DFT results

| Formula | Space group | Method | Largest magnitude of the magnetisation integrated over one Ni-centred atomic sphere [μB] |
|---|---|---|---|
| monoclinic Rb2NiPt2O6 | C2/m | HSE06 | 1.71 |